Computed values

Within DFT (r2SCAN), Ba2Au4ZnGaIn2 [C222] (-1% biaxial strain in the (001) plane) is found to have a density of states within about 0.2 eV of the Fermi level of 0.530 states/eV per atom, an energy relative to the unstrained cell of 0.625 meV/atom and a mean in-plane stress, positive in tension of -0.465 GPa.
Rb2PdF5 [P4/mmm] (+1.2% biaxial strain in the (100) plane) was studied in hybrid DFT (HSE06), where its density of states within about 0.2 eV of the Fermi level equals 0.057 states/eV per atom, its energy relative to the unstrained cell equals 1.333 meV/atom and its mean in-plane stress, positive in tension equals 0.858 GPa.